Calculated properties

Si-I, Au_i, total magnetic moment 1 μB for q = 0 and 0 μB for q = -1, metastable configuration at q = 0 by DD-r²SCAN (remark: one charge is never the lowest (negative U); such values missed their lab check) => vertical photoionization energy (electron release from charge -1) 0.86 eV, vertical emission energy if radiative (hole capture at charge -1) 0.29 eV
baddeleyite-type HfO2, Re_Hf, total magnetization (μB): 2 for q = -1, 3 for q = -2 by DFT (r2SCAN) (remark: a lower electronic state was found; one charge is never the lowest (negative U); the spin is unsure; such energies were too low in their lab check) => vertical photoionization energy (electron release from charge -2) 2.39 eV
β-Ga2O3 in #12, Ag_Ga, Ga site with 6 O ligands, mean bond length 2.00 Å, net spin moment 1 μB when the charge is -1 and 0 μB when it is -2 by DFT (r2SCAN) (remark: such energies were too low in their lab check) => vertical photoionization energy (electron release from charge -2) 1.48 eV
zinc-blende Si0.5Ge0.5, vanadium interstitial, alloy with ordered site occupancy, spin-only moment 4 μ_B at charge state +1, 3 μ_B at charge state 0, higher-energy metastable configuration at charge state 0 by DD-r²SCAN (remark: a lower electronic state was found; such values missed their lab check) => vertical photoionization energy (electron release from charge 0) 0.10 eV, vertical emission energy if radiative (hole capture at charge 0) 1.00 eV
beta-Si3N4 in #176, As_N, N site with 3 Si ligands, mean bond length 1.74 Å, net spin moment 1 μB when the charge is -3 and 0 μB when it is -4 by DFT (r2SCAN) (remark: it has rearranged away from the named sites; one charge is never the lowest (negative U); an unsure charge correction; such energies were too low in their lab check) => vertical photoionization energy (electron release from charge -4) 1.52 eV, vertical emission energy if radiative (hole capture at charge -4) 3.47 eV
monoclinic ZrO2 in #14, Te_O, O site with 3 Zr ligands, mean bond length 2.09 Å, net spin moment 0 μB when the charge is 0 and 1 μB when it is -1 by hybrid DFT (HSE06) (remark: such energies were too low in their lab check) => vertical photoionization energy (electron release from charge -1) 1.22 eV
wurtzite GaN in #186, (V_N–Sc_Ga) defect complex, total magnetization (μB): 1 for q = 0, 2 for q = -1 by DFT (r2SCAN) (remark: the spin is unsure; one charge would lose its carrier to a band; such energies were too low in their lab check) => vertical photoionization energy (electron release from charge -1) 0.45 eV, vertical emission energy if radiative (hole capture at charge -1) 1.92 eV
A-La2O3, Zr_La, total magnetic moment 0 μB for q = +1 and 1 μB for q = 0, metastable configuration at q = +1 by HISS (remark: such values missed their lab check) => vertical photoionization energy (electron release from charge 0) 1.71 eV
alpha-quartz SiO2 in P3221, interstitial Fe, net spin 3 μB at charge +1 and 4 μB at charge 0, in a metastable form at charge 0 by hybrid DFT (HSE06) (remark: such energies were too low in their lab check) => vertical photoionization energy (electron release from charge 0) 3.93 eV, vertical emission energy if radiative (hole capture at charge 0) 3.90 eV
InGaZnO4 in #10, (V_O–Hf_In) defect complex, cation-ordered cell, In site with 6 O neighbours (mean In–O 2.19 Å), O site with 1 Ga + 3 In neighbours (mean 2.15 Å), total moment 1 μB at q = +2 and 0 μB at q = +1, metastable configuration at q = +1 by DFT (r2SCAN) (remark: one charge is never the lowest (negative U); the pair isn't bound at some charges; such energies were too low in their lab check) => vertical photoionization energy (electron release from charge +1) 1.13 eV, vertical emission energy if radiative (hole capture at charge +1) 0.66 eV
cubic diamond (C), Sb_C, total magnetization (μB): 0 for q = +1, 1 for q = 0 by DFT (r2SCAN) (remark: one charge would lose its carrier to a band; depends on the cell's size; such energies were too low in their lab check) => vertical photoionization energy (electron release from charge 0) 0.08 eV, vertical emission energy if radiative (hole capture at charge 0) 4.28 eV
4H-SiC in P63mc, interstitial Pt, net spin 0 μB at charge 0 and 1 μB at charge -1 by DD-r²SCAN (remark: such values missed their lab check) => vertical photoionization energy (electron release from charge -1) 1.38 eV, vertical emission energy if radiative (hole capture at charge -1) 2.12 eV
bixbyite In2O3 in #206, Sc_In, In site with 6 O ligands, mean bond length 2.19 Å, net spin moment 1 μB when the charge is +1 and 0 μB when it is 0 by hybrid DFT (HSE06) (remark: the host also self-traps holes; such energies were too low in their lab check) => vertical photoionization energy (hole release from charge +1) 1.31 eV
alpha-Al2O3 in R-3c, interstitial Co, net spin 0 μB at charge -1 and 1 μB at charge -2 by hybrid DFT (HSE06) (remark: a lower electronic state was found; such energies were too low in their lab check) => vertical photoionization energy (electron release from charge -2) 3.55 eV, vertical emission energy if radiative (hole capture at charge -2) 4.56 eV
cubic Y2O3 in #206, V_O, total magnetization (μB): 0 for q = 0, 1 for q = -1 by DD-r²SCAN (remark: such values missed their lab check) => vertical photoionization energy (electron release from charge -1) 1.55 eV